| Crystal | Method | Result |
|---|---|---|
| hexagonal BaNiO3(10-10)/monoclinic Ta2O5(100) interface | r2SCAN+rVV10 | interface separation energy 0.96 J m-2; shortest interatomic distance across the interface 2.23 Å; interface dipole barrier -2.92 eV |
| trigonal CdAs2O6(10-10)/InSe(0001) (P-6m2) interface | r2SCAN+rVV10 | interface separation energy 0.27 J m-2; shortest interatomic distance across the interface 3.19 Å; interface dipole barrier 0.55 eV |
| cubic SnTe(100)/tetragonal Ba2ZrO4(001) interface | r2SCAN+rVV10 | interface separation energy 0.58 J m-2; shortest interatomic distance across the interface 2.06 Å; interface dipole barrier 1.75 eV |
| NiAl(110) on Ta-ended Ta2AlC(0001) (211 MAX structure) | r2SCAN+rVV10 | work of interfacial separation per unit area 4.48 J m-2; work of adhesion Wad (at most 2γ_metal) 4.00 J m-2; Young–Dupré contact angle 0 °; film–substrate separation 2.19 Å |